Relaxed structures from a DFT study of the reaction C3H7O* + H2 → iPrOH + H* at a full inhibitor layer of isopropanol (bound by iPrOH → C3H7O* + ½ H2; 4.0 per nm²) on bare W(110)

They can include metastable forms and reference structures, such as a clean host or a free molecule. Learned potentials proposed many of the starting structures, and made any amorphous part.

A slab (C18H44O6W84), relaxed in r2SCAN+rVV10 with the first 42 atoms held:
152
Lattice="12.9382 0 0 -5.9863 11.47 0 0 0 27.5" pbc="T T F"
W 3.862 0.273 6
W 11.586 0.819 6
W 6.373 1.365 6
W 1.159 1.912 6
W 8.883 2.458 6
W 3.669 3.004 6
W -1.545 3.55 6
W 6.179 4.096 6
W 0.965 4.643 6
W 8.69 5.189 6
W 3.476 5.735 6
W -1.738 6.281 6
W 5.986 6.827 6
W 0.772 7.374 6
W 8.497 7.92 6
W 3.283 8.466 6
W -1.931 9.012 6
W 5.793 9.558 6
W 0.579 10.104 6
W -4.635 10.651 6
W 3.09 11.197 6
W 0 0 8.235
W 7.724 0.546 8.235
W 2.51 1.092 8.235
W 10.235 1.639 8.235
W 5.021 2.185 8.235
W -0.193 2.731 8.235
W 7.531 3.277 8.235
W 2.317 3.823 8.235
W 10.042 4.37 8.235
W 4.828 4.916 8.235
W -0.386 5.462 8.235
W 7.338 6.008 8.235
W 2.124 6.554 8.235
W -3.09 7.101 8.235
W 4.635 7.647 8.235
W -0.579 8.193 8.235
W 7.145 8.739 8.235
W 1.931 9.285 8.235
W -3.283 9.832 8.235
W 4.441 10.378 8.235
W -0.772 10.924 8.235
W 3.867 0.281 10.461
W 11.589 0.821 10.466
W 6.369 1.362 10.489
W 1.15 1.9 10.486
W 8.888 2.462 10.47
W 3.666 2.995 10.487
W -1.539 3.556 10.482
W 6.166 4.083 10.484
W 0.963 4.637 10.468
W 8.684 5.172 10.453
W 3.479 5.739 10.465
W -1.732 6.274 10.47
W 5.977 6.817 10.459
W 0.778 7.373 10.456
W 8.493 7.92 10.455
W 3.286 8.46 10.489
W -1.928 9.018 10.496
W 5.79 9.559 10.481
W 0.572 10.09 10.48
W -4.638 10.659 10.512
W 3.082 11.184 10.463
W 7.731 0.506 12.607
W 10.179 1.546 12.604
W 2.281 3.81 12.602
W -0.389 5.553 12.644
W 7.309 6.016 12.55
W 2.094 6.472 12.619
W -3.138 7.083 12.609
W 1.997 9.221 12.648
W -3.257 9.865 12.58
W 4.512 10.405 12.647
W 2.499 1.135 12.71
W 4.98 2.087 12.651
W -0.285 2.804 12.652
W 7.574 3.254 12.735
W 9.961 4.404 12.718
W 4.834 4.926 12.688
W 4.666 7.58 12.678
W -0.555 8.179 12.705
W 7.148 8.711 12.666
W -0.735 10.924 12.701
W 6.945 11.456 12.738
H 11.824 1.478 13.716
H 8.752 3.88 14.048
O -4.02 8.466 14.039
O 5.771 3.428 14.092
O -1.234 4.325 14.129
O 3.747 9.073 14.088
O 1.311 0.446 14.384
O -0.907 9.516 14.351
H 0.547 2.209 15.067
H 0.957 9.568 15.178
H 8.501 6.101 15.272
C 1.007 1.302 15.501
H 2.92 2.264 15.505
C 5.598 3.202 15.538
H -2.749 7.9 15.517
C -3.808 8.163 15.455
C 4.035 9.098 15.524
C -0.087 9.602 15.532
H 5.899 0.278 15.569
H 5.006 2.285 15.614
H 3.89 4.517 15.594
C -1.327 4.66 15.55
H 0.678 5.463 15.554
H -1.833 5.635 15.561
H 5.131 9.052 15.572
H 3.946 11.251 15.588
H 7.513 2.219 15.663
H 3.818 6.964 15.658
H 7.208 7.23 15.729
H 9.743 3.627 15.846
H 12.126 0.212 15.9
C 8.267 6.99 15.867
H -0.286 7.489 15.859
H -3.508 10.238 15.889
H 5.429 5.282 16.034
H 2.346 7.864 16.036
H 11.173 2.627 16.087
C 4.838 4.367 16.122
C 3.432 7.861 16.149
H 7.78 9.654 16.111
C 3.555 10.393 16.14
H 2.468 10.462 16.13
C 2.284 1.713 16.201
C 6.945 2.994 16.185
C 10.758 3.623 16.242
H 0.553 3.837 16.231
H 7.521 3.921 16.171
C 0.051 4.801 16.159
C -4.107 9.401 16.247
C -0.332 10.918 16.236
C -0.343 8.414 16.436
C 0.016 0.662 16.452
H -1.383 11 16.523
H 2.829 0.837 16.559
H 8.445 6.761 16.922
H -1.323 8.486 16.913
H -0.386 1.426 17.121
H 2.061 2.353 17.059
H 0.282 10.991 17.137
H -5.501 11.371 17.074
H 6.805 2.686 17.224
H 4.625 4.183 17.178
H -0.042 5.221 17.164
H 3.678 7.819 17.213
H 0.412 8.379 17.226
H 3.901 10.448 17.175
H 10.721 3.825 17.315
H -3.912 9.238 17.31

A slab (C18H44O6W84), relaxed in r2SCAN+rVV10 with the first 42 atoms held:
152
Lattice="12.9382 0 0 -5.9863 11.47 0 0 0 27.5" pbc="T T F"
W 3.862 0.273 6
W 11.586 0.819 6
W 6.373 1.365 6
W 1.159 1.912 6
W 8.883 2.458 6
W 3.669 3.004 6
W -1.545 3.55 6
W 6.179 4.096 6
W 0.965 4.643 6
W 8.69 5.189 6
W 3.476 5.735 6
W -1.738 6.281 6
W 5.986 6.827 6
W 0.772 7.374 6
W 8.497 7.92 6
W 3.283 8.466 6
W -1.931 9.012 6
W 5.793 9.558 6
W 0.579 10.104 6
W -4.635 10.651 6
W 3.09 11.197 6
W 0 0 8.235
W 7.724 0.546 8.235
W 2.51 1.092 8.235
W 10.235 1.639 8.235
W 5.021 2.185 8.235
W -0.193 2.731 8.235
W 7.531 3.277 8.235
W 2.317 3.823 8.235
W 10.042 4.37 8.235
W 4.828 4.916 8.235
W -0.386 5.462 8.235
W 7.338 6.008 8.235
W 2.124 6.554 8.235
W -3.09 7.101 8.235
W 4.635 7.647 8.235
W -0.579 8.193 8.235
W 7.145 8.739 8.235
W 1.931 9.285 8.235
W -3.283 9.832 8.235
W 4.441 10.378 8.235
W -0.772 10.924 8.235
W 11.58 0.824 10.446
W 5.977 6.817 10.448
W 3.86 0.274 10.453
W 6.365 1.353 10.485
W 1.154 1.907 10.497
W 8.882 2.465 10.463
W 3.668 2.984 10.484
W -1.548 3.551 10.484
W 6.176 4.09 10.484
W 0.959 4.646 10.471
W 8.689 5.178 10.463
W 3.475 5.73 10.478
W -1.736 6.281 10.481
W 0.777 7.381 10.454
W 8.499 7.92 10.463
W 3.278 8.454 10.492
W -1.927 9.016 10.5
W 5.786 9.563 10.473
W 0.572 10.09 10.48
W -4.633 10.664 10.503
W 3.083 11.187 10.468
W 7.738 0.511 12.602
W 10.165 1.578 12.613
W 4.991 2.071 12.625
W -0.336 2.751 12.631
W -0.394 5.563 12.619
W 7.355 5.997 12.594
W 7.147 8.689 12.613
W 2.01 9.21 12.639
W -3.269 9.878 12.582
W 4.515 10.434 12.64
W 12.9 0.03 12.713
W 2.485 1.142 12.747
W 7.565 3.286 12.691
W 2.299 3.803 12.674
W 9.966 4.374 12.687
W 4.894 4.937 12.656
W 2.124 6.448 12.668
W -3.125 7.1 12.659
W 4.676 7.572 12.662
W -0.549 8.182 12.699
W -0.728 10.916 12.694
H 2.593 2.538 14.023
H 2.147 5.121 14.002
O -4.134 8.553 14.047
O 5.776 3.397 14.067
O -1.208 4.279 14.085
O 3.819 9.088 14.094
O 1.28 0.261 14.354
O -0.688 9.523 14.365
H 1.251 9.704 14.991
H 0.803 1.996 15.312
H 6.807 7.283 15.317
H 5.326 9.22 15.446
H 6.128 0.317 15.492
C 5.629 3.141 15.51
C -1.351 4.552 15.516
H -1.861 5.523 15.549
C -4.39 8.564 15.487
C 4.234 9.11 15.499
C 0.243 9.65 15.451
H 11.922 0.313 15.63
C 1.033 0.957 15.593
H 5.086 2.192 15.582
H 7.59 2.247 15.602
H 9.741 3.454 15.611
H 3.865 4.38 15.605
H 4.364 6.969 15.57
H 7.969 9.476 15.647
H 3.715 11.202 15.623
H 0.632 5.388 15.664
H 8.32 6.433 15.676
H 0.23 7.527 15.776
H 3.141 1.283 15.873
C 7.744 7.343 15.879
H -2.491 9.48 15.864
H 11.174 2.5 16.003
H -2.5 7.725 15.994
C 7 3.007 16.124
C 10.708 3.481 16.117
H 7.532 3.96 16.058
C 4.816 4.251 16.127
H 5.376 5.188 16.079
H 2.798 7.61 16.061
C 3.876 7.779 16.115
H 0.523 3.709 16.193
C 0 4.667 16.183
C -3.075 8.629 16.207
C 3.646 10.296 16.232
C -0.008 10.952 16.181
C -0.163 0.367 16.309
C 2.284 0.926 16.445
C 0.19 8.444 16.367
H 2.602 10.128 16.487
H -1.032 10.991 16.558
H 7.001 10.834 16.688
H -3.496 11.378 16.783
H 7.515 7.386 16.947
H -0.712 8.44 16.978
H 1.047 8.461 17.044
H 0.675 11.064 17.026
H -0.429 0.995 17.163
H 6.912 2.723 17.175
H 10.55 3.677 17.181
H 4.613 4.021 17.176
H -0.139 4.997 17.215
H 4.189 7.747 17.162
H 4.202 10.454 17.159
H 2.158 1.562 17.325
H -3.234 8.702 17.286

A slab (C18H44O6W84), relaxed in r2SCAN+rVV10 with the first 42 atoms held:
152
Lattice="12.9382 0 0 -5.9863 11.47 0 0 0 27.5" pbc="T T F"
W 3.862 0.273 6
W 11.586 0.819 6
W 6.373 1.365 6
W 1.159 1.912 6
W 8.883 2.458 6
W 3.669 3.004 6
W -1.545 3.55 6
W 6.179 4.096 6
W 0.965 4.643 6
W 8.69 5.189 6
W 3.476 5.735 6
W -1.738 6.281 6
W 5.986 6.827 6
W 0.772 7.374 6
W 8.497 7.92 6
W 3.283 8.466 6
W -1.931 9.012 6
W 5.793 9.558 6
W 0.579 10.104 6
W -4.635 10.651 6
W 3.09 11.197 6
W 0 0 8.235
W 7.724 0.546 8.235
W 2.51 1.092 8.235
W 10.235 1.639 8.235
W 5.021 2.185 8.235
W -0.193 2.731 8.235
W 7.531 3.277 8.235
W 2.317 3.823 8.235
W 10.042 4.37 8.235
W 4.828 4.916 8.235
W -0.386 5.462 8.235
W 7.338 6.008 8.235
W 2.124 6.554 8.235
W -3.09 7.101 8.235
W 4.635 7.647 8.235
W -0.579 8.193 8.235
W 7.145 8.739 8.235
W 1.931 9.285 8.235
W -3.283 9.832 8.235
W 4.441 10.378 8.235
W -0.772 10.924 8.235
W 5.979 6.815 10.448
W 3.863 0.28 10.455
W 11.581 0.824 10.457
W 6.365 1.356 10.489
W 1.154 1.903 10.488
W 8.881 2.462 10.465
W 3.671 2.989 10.478
W -1.55 3.548 10.481
W 6.174 4.087 10.487
W 0.964 4.637 10.477
W 8.688 5.174 10.461
W 3.479 5.74 10.467
W -1.737 6.28 10.479
W 0.776 7.382 10.451
W 8.5 7.917 10.466
W 3.28 8.459 10.49
W -1.926 9.018 10.499
W 5.786 9.558 10.476
W 0.574 10.094 10.484
W -4.639 10.655 10.501
W 3.084 11.188 10.469
W 7.732 0.519 12.609
W 10.168 1.571 12.618
W 2.292 3.816 12.639
W -0.399 5.572 12.618
W 7.354 5.996 12.59
W 7.15 8.677 12.623
W 2.01 9.212 12.63
W -3.269 9.88 12.591
W 4.51 10.422 12.65
W 12.888 0 12.712
W 2.514 1.111 12.71
W 4.952 2.081 12.65
W -0.335 2.743 12.658
W 7.561 3.283 12.695
W 9.976 4.355 12.679
W 4.877 4.932 12.66
W 2.122 6.46 12.656
W -3.127 7.096 12.654
W 4.677 7.567 12.668
W -0.546 8.187 12.695
W -0.731 10.928 12.702
H 1.378 2.629 13.727
H 2.142 5.128 13.979
O -4.107 8.558 14.048
O 5.742 3.43 14.072
O -1.206 4.276 14.082
O 3.87 9.06 14.122
O 1.343 0.227 14.321
O -0.629 9.522 14.364
H 1.32 9.765 14.954
H 6.863 7.366 15.359
H 5.427 9.259 15.409
C 0.326 9.633 15.432
H 1.046 1.903 15.451
H 3.482 3.144 15.48
C 5.637 3.291 15.53
C -1.34 4.498 15.522
C -4.284 8.566 15.498
C 4.345 9.095 15.506
H 6.025 0.274 15.565
C 1.187 0.83 15.626
H 9.797 3.319 15.599
H -1.873 5.455 15.592
H 4.612 6.963 15.595
H 0.471 7.503 15.638
H 12.03 0.35 15.655
H 5.8 2.227 15.719
H 7.702 3.868 15.75
H 0.629 5.369 15.665
H 8.346 6.458 15.691
H -4.803 9.505 15.696
H 3.754 11.165 15.665
H 3.329 0.888 15.827
H 4.097 4.771 15.784
H -2.318 9.361 15.813
C 7.809 7.386 15.907
H -2.425 7.609 15.9
H 11.27 2.428 15.987
C 4.261 3.71 15.992
H 6.532 5.17 16.021
C 10.761 3.386 16.108
H 0.557 3.671 16.139
H 3.016 7.512 16.114
C 4.082 7.749 16.141
C 6.726 4.109 16.177
C 0.02 4.621 16.171
C -2.938 8.539 16.159
C 0.037 10.882 16.237
C -0.047 0.301 16.326
C 0.35 8.379 16.279
C 3.731 10.251 16.265
C 2.455 0.626 16.429
H 2.699 10.041 16.539
H 7.028 10.737 16.655
H -0.938 10.816 16.723
H -3.433 11.057 16.745
H -0.56 8.271 16.867
H 7.601 7.432 16.979
H 1.191 8.421 16.975
H 0.797 11.034 17.006
H 4.176 3.545 17.069
H -0.254 0.909 17.21
H 10.594 3.566 17.173
H -0.106 4.913 17.216
H 4.42 7.75 17.18
H -3.05 8.591 17.246
H 4.299 10.42 17.183
H 2.44 1.257 17.321
H 6.749 3.91 17.251

A slab (C18H42O6W84), relaxed in r2SCAN+rVV10 with the first 42 atoms held:
150
Lattice="12.9382 0 0 -5.9863 11.47 0 0 0 27.5" pbc="T T F"
W 3.862 0.273 6
W 11.586 0.819 6
W 6.373 1.365 6
W 1.159 1.912 6
W 8.883 2.458 6
W 3.669 3.004 6
W -1.545 3.55 6
W 6.179 4.096 6
W 0.965 4.643 6
W 8.69 5.189 6
W 3.476 5.735 6
W -1.738 6.281 6
W 5.986 6.827 6
W 0.772 7.374 6
W 8.497 7.92 6
W 3.283 8.466 6
W -1.931 9.012 6
W 5.793 9.558 6
W 0.579 10.104 6
W -4.635 10.651 6
W 3.09 11.197 6
W 0 0 8.235
W 7.724 0.546 8.235
W 2.51 1.092 8.235
W 10.235 1.639 8.235
W 5.021 2.185 8.235
W -0.193 2.731 8.235
W 7.531 3.277 8.235
W 2.317 3.823 8.235
W 10.042 4.37 8.235
W 4.828 4.916 8.235
W -0.386 5.462 8.235
W 7.338 6.008 8.235
W 2.124 6.554 8.235
W -3.09 7.101 8.235
W 4.635 7.647 8.235
W -0.579 8.193 8.235
W 7.145 8.739 8.235
W 1.931 9.285 8.235
W -3.283 9.832 8.235
W 4.441 10.378 8.235
W -0.772 10.924 8.235
W 3.867 0.279 10.457
W 11.585 0.822 10.456
W 6.366 1.358 10.487
W 1.149 1.9 10.484
W 8.884 2.464 10.464
W 3.665 2.994 10.488
W -1.547 3.551 10.488
W 6.173 4.088 10.491
W 0.963 4.636 10.468
W 8.683 5.172 10.456
W 3.483 5.74 10.465
W -1.731 6.275 10.471
W 5.977 6.817 10.462
W 0.781 7.374 10.454
W 8.493 7.917 10.462
W 3.286 8.465 10.49
W -1.926 9.014 10.495
W 5.791 9.561 10.484
W 0.573 10.091 10.479
W -4.636 10.657 10.503
W 3.085 11.188 10.47
W 7.722 0.513 12.605
W 10.176 1.583 12.609
W 4.955 2.082 12.65
W -0.286 2.772 12.641
W 2.288 3.815 12.604
W -0.371 5.556 12.639
W 7.331 5.999 12.591
W 2.1 6.476 12.612
W -3.131 7.074 12.616
W -3.255 9.864 12.575
W 4.515 10.439 12.644
W 12.915 0.022 12.715
W 2.493 1.126 12.706
W 7.548 3.289 12.69
W 9.973 4.367 12.677
W 4.832 4.942 12.689
W 4.67 7.588 12.684
W -0.547 8.178 12.699
W 7.156 8.703 12.656
W 2.001 9.223 12.651
W -0.732 10.927 12.701
O -4.011 8.48 14.038
O 5.766 3.421 14.073
O -1.245 4.32 14.106
O 3.762 9.094 14.088
O -0.881 9.517 14.347
O 1.234 0.49 14.371
H 0.54 2.303 15.013
H 0.995 9.533 15.153
H 8.289 6.231 15.347
H 6.046 0.268 15.536
C 0.915 1.362 15.467
C 5.606 3.189 15.52
C -1.412 4.708 15.509
H -1.835 5.72 15.452
H -2.773 7.842 15.519
C -3.801 8.213 15.462
C 4.059 9.122 15.523
C -0.046 9.596 15.517
H 2.91 2.134 15.57
H 5.043 2.253 15.6
H 7.559 2.278 15.617
H 9.578 3.819 15.599
H 3.864 4.458 15.587
H 0.657 5.308 15.634
H 5.157 9.112 15.562
H 3.85 11.268 15.569
H 11.919 0.464 15.718
H 3.914 6.981 15.661
H 7.136 7.496 15.82
H -3.252 10.252 15.797
C 8.168 7.152 15.931
H -0.256 7.488 15.862
H 5.385 5.26 16.025
H 2.412 7.833 16.032
H 10.88 2.74 16.097
C 6.968 3.031 16.147
C 10.525 3.772 16.14
H 7.505 3.981 16.116
C 4.816 4.33 16.111
C 3.498 7.866 16.148
H -4.955 9.884 16.072
C 2.173 1.689 16.244
C -0.082 4.759 16.225
C -3.941 9.511 16.204
H 2.457 10.401 16.215
C 3.544 10.397 16.153
C -0.243 10.928 16.206
C -0.177 0.776 16.338
H 0.305 3.76 16.417
C -0.316 8.419 16.43
H -1.294 11.071 16.47
H 2.598 0.787 16.688
H -1.302 8.499 16.894
H -5.807 11.394 16.917
H -0.524 1.53 17.048
H 1.957 2.398 17.047
H 8.358 6.924 16.983
H 0.354 10.98 17.12
H 6.862 2.724 17.191
H 10.355 4.046 17.185
H 4.613 4.136 17.167
H -0.212 5.266 17.184
H 3.742 7.835 17.213
H 0.43 8.388 17.229
H 3.952 10.486 17.163
H -3.742 9.372 17.269

A slab (C15H36O5W84), relaxed in r2SCAN+rVV10 with the first 42 atoms held:
140
Lattice="12.9382 0 0 -5.9863 11.47 0 0 0 27.5" pbc="T T F"
W 3.862 0.273 6
W 11.586 0.819 6
W 6.373 1.365 6
W 1.159 1.912 6
W 8.883 2.458 6
W 3.669 3.004 6
W -1.545 3.55 6
W 6.179 4.096 6
W 0.965 4.643 6
W 8.69 5.189 6
W 3.476 5.735 6
W -1.738 6.281 6
W 5.986 6.827 6
W 0.772 7.374 6
W 8.497 7.92 6
W 3.283 8.466 6
W -1.931 9.012 6
W 5.793 9.558 6
W 0.579 10.104 6
W -4.635 10.651 6
W 3.09 11.197 6
W 0 0 8.235
W 7.724 0.546 8.235
W 2.51 1.092 8.235
W 10.235 1.639 8.235
W 5.021 2.185 8.235
W -0.193 2.731 8.235
W 7.531 3.277 8.235
W 2.317 3.823 8.235
W 10.042 4.37 8.235
W 4.828 4.916 8.235
W -0.386 5.462 8.235
W 7.338 6.008 8.235
W 2.124 6.554 8.235
W -3.09 7.101 8.235
W 4.635 7.647 8.235
W -0.579 8.193 8.235
W 7.145 8.739 8.235
W 1.931 9.285 8.235
W -3.283 9.832 8.235
W 4.441 10.378 8.235
W -0.772 10.924 8.235
W 3.87 0.275 10.461
W 11.587 0.821 10.458
W 6.37 1.361 10.483
W 1.157 1.907 10.477
W 8.889 2.458 10.467
W 3.67 2.994 10.485
W -1.547 3.556 10.471
W 6.175 4.088 10.49
W 0.97 4.64 10.453
W 8.697 5.179 10.467
W 3.485 5.742 10.469
W -1.731 6.282 10.468
W 5.981 6.819 10.464
W 0.778 7.368 10.461
W 8.492 7.924 10.466
W 3.286 8.461 10.493
W -1.931 9.009 10.508
W 5.786 9.563 10.481
W 0.571 10.084 10.478
W -4.632 10.662 10.5
W 3.085 11.19 10.469
W 7.703 0.499 12.597
W 10.185 1.622 12.628
W -0.241 2.806 12.59
W 2.285 3.832 12.604
W -0.416 5.498 12.629
W 7.324 6.015 12.591
W 2.09 6.485 12.615
W -3.259 9.865 12.602
W 4.506 10.46 12.635
W 12.92 0.001 12.694
W 2.484 1.133 12.714
W 4.956 2.081 12.653
W 7.519 3.282 12.71
W 9.994 4.399 12.657
W 4.84 4.934 12.692
W -3.119 7.044 12.655
W 4.667 7.588 12.681
W -0.524 8.178 12.712
W 7.172 8.726 12.653
W 1.989 9.223 12.658
W -0.748 10.936 12.686
H 9.224 3.074 13.791
O 5.763 3.39 14.096
O -4.008 8.487 14.056
O 3.754 9.116 14.078
O -1.014 9.504 14.301
O 1.113 0.699 14.359
H 0.24 2.542 14.793
H 0.705 10.046 15.244
C 0.663 1.65 15.333
H 11.738 0.612 15.549
H 2.563 2.639 15.472
C 5.618 3.163 15.544
H 8.76 6.223 15.476
C -3.929 8.373 15.514
C 4.084 9.178 15.507
H 5.172 9.321 15.514
C -0.291 9.69 15.544
H 7.24 1.746 15.591
H 4.848 2.389 15.636
H 4.276 7.044 15.641
H 0.276 7.61 15.636
H 3.543 11.267 15.573
H 4.856 0.186 15.749
H 4.204 4.77 15.706
H 7.255 7.145 15.679
H -2.858 8.317 15.719
H -4.044 10.509 15.768
H 7.349 9.675 15.872
H 7.711 3.414 15.973
C 8.315 7.102 15.951
H 2.662 7.653 16.037
C 1.84 2.157 16.138
C 6.928 2.662 16.101
H 5.883 5.231 16.059
C 3.732 7.852 16.135
C -4.53 9.606 16.134
C -0.436 1.058 16.189
C 5.135 4.443 16.177
C 3.413 10.36 16.168
C -0.153 8.377 16.286
H 2.345 10.183 16.303
C -0.975 10.764 16.362
H 2.334 1.325 16.648
H -1.116 8.016 16.653
H -1.945 10.421 16.727
H -0.901 1.845 16.786
H -0.039 0.296 16.863
H 1.508 2.884 16.882
H 8.397 6.995 17.036
H 0.504 8.512 17.15
H 6.818 2.448 17.166
H 4.95 4.289 17.243
H 3.995 7.86 17.196
H -4.438 9.558 17.222
H 3.861 10.519 17.152
H -0.356 11.03 17.223

A slab (C18H42O6W84), relaxed in r2SCAN+rVV10 with the first 42 atoms held:
150
Lattice="12.9382 0 0 -5.9863 11.47 0 0 0 27.5" pbc="T T F"
W 3.862 0.273 6
W 11.586 0.819 6
W 6.373 1.365 6
W 1.159 1.912 6
W 8.883 2.458 6
W 3.669 3.004 6
W -1.545 3.55 6
W 6.179 4.096 6
W 0.965 4.643 6
W 8.69 5.189 6
W 3.476 5.735 6
W -1.738 6.281 6
W 5.986 6.827 6
W 0.772 7.374 6
W 8.497 7.92 6
W 3.283 8.466 6
W -1.931 9.012 6
W 5.793 9.558 6
W 0.579 10.104 6
W -4.635 10.651 6
W 3.09 11.197 6
W 0 0 8.235
W 7.724 0.546 8.235
W 2.51 1.092 8.235
W 10.235 1.639 8.235
W 5.021 2.185 8.235
W -0.193 2.731 8.235
W 7.531 3.277 8.235
W 2.317 3.823 8.235
W 10.042 4.37 8.235
W 4.828 4.916 8.235
W -0.386 5.462 8.235
W 7.338 6.008 8.235
W 2.124 6.554 8.235
W -3.09 7.101 8.235
W 4.635 7.647 8.235
W -0.579 8.193 8.235
W 7.145 8.739 8.235
W 1.931 9.285 8.235
W -3.283 9.832 8.235
W 4.441 10.378 8.235
W -0.772 10.924 8.235
W 3.866 0.28 10.457
W 11.583 0.827 10.454
W 6.365 1.357 10.488
W 1.15 1.9 10.48
W 8.884 2.466 10.465
W 3.666 2.995 10.487
W -1.547 3.553 10.49
W 6.175 4.087 10.491
W 0.96 4.634 10.469
W 8.685 5.176 10.462
W 3.481 5.739 10.464
W -1.735 6.28 10.484
W 5.975 6.813 10.456
W 0.776 7.374 10.456
W 8.496 7.915 10.463
W 3.284 8.464 10.488
W -1.925 9.014 10.502
W 5.785 9.561 10.472
W 0.573 10.091 10.484
W -4.635 10.656 10.495
W 3.085 11.191 10.468
W 7.73 0.516 12.604
W 10.176 1.581 12.612
W 2.289 3.807 12.604
W -0.366 5.555 12.643
W 7.333 5.999 12.592
W 2.103 6.477 12.609
W 7.142 8.691 12.617
W 2.01 9.222 12.641
W -3.267 9.872 12.574
W 4.517 10.435 12.639
W 12.91 0.022 12.699
W 2.494 1.13 12.702
W 4.96 2.079 12.651
W -0.281 2.764 12.651
W 7.552 3.293 12.69
W 9.971 4.373 12.685
W 4.831 4.935 12.691
W -3.128 7.093 12.656
W 4.664 7.583 12.679
W -0.549 8.182 12.713
W -0.735 10.924 12.706
O -4.141 8.562 14.038
O 5.776 3.415 14.075
O -1.21 4.268 14.089
O 3.823 9.094 14.109
O 1.306 0.355 14.349
O -0.722 9.507 14.369
H 1.199 9.767 15.018
H 0.45 2.029 15.145
H 7.152 6.916 15.361
H 5.341 9.249 15.446
C 0.984 1.136 15.515
H 2.834 2.222 15.54
C 5.639 3.166 15.521
C -1.324 4.554 15.521
C -4.48 8.631 15.461
C 4.251 9.133 15.509
H 7.628 9.343 15.508
C 0.195 9.626 15.469
H 5.856 0.267 15.617
H 5.06 2.24 15.599
H 7.559 2.186 15.598
H 3.938 4.49 15.616
H 0.69 5.324 15.561
H -1.832 5.527 15.553
H 4.408 6.998 15.598
H 3.777 11.235 15.633
H 9.772 3.452 15.659
H 0.387 7.497 15.665
H 8.818 6.54 15.847
H -2.985 10.123 15.779
C 8.01 7.271 15.944
H 6.155 11.46 15.852
H 11.212 2.505 16.044
H 7.583 3.908 16.029
C 7.012 2.98 16.116
C 4.878 4.307 16.147
H 5.479 5.217 16.116
H 2.842 7.622 16.116
C 3.917 7.806 16.145
H -2.457 8.468 16.081
C 2.253 1.581 16.209
C 10.747 3.488 16.15
H 0.53 3.708 16.249
C 0.042 4.677 16.157
C -3.286 9.163 16.199
C 3.66 10.325 16.229
C 0.212 8.364 16.305
C -0.13 10.865 16.275
C 0.059 0.355 16.423
H 2.601 10.179 16.435
H 2.866 0.719 16.482
H -1.111 10.776 16.746
H -0.721 8.223 16.85
H -5.408 10.98 16.881
H 7.712 7.336 16.994
H 1.016 8.423 17.043
H 2.017 2.14 17.119
H 0.614 11.019 17.061
H -0.308 1 17.226
H 6.926 2.716 17.173
H 10.604 3.699 17.213
H 4.651 4.073 17.191
H -0.066 5.108 17.156
H 4.254 7.789 17.185
H 4.179 10.46 17.181
H -3.509 9.284 17.262
